Computed values

| compound | space group | case | method | theoretical width of the largest electronic gap close to EF [eV] | theoretical E_LUMO − E_HOMO [eV] | measured |
|---|---|---|---|---|---|---|
| FeMg2SrH8 | P-3m1 | neutral Li interstitial (Li_i), simulation box of 36 atoms | LDA | 1.378 | 0.000 | - |
| ilmenite-type LiTaO3 | R-3 | neutral O interstitial, 40-atom cell | HSE06@PBE | 5.774 | 5.774 | undoped LiTaO3 (R3c): band gap 4.8 eV |
| ordered ZnS0.875Te0.125 | P3m1 | - | GGA-PBE | 0.206 | 0.206 | - |
| Na3PSe4 | P-421c | - | HSE06@PBE | 2.015 | 2.015 | - |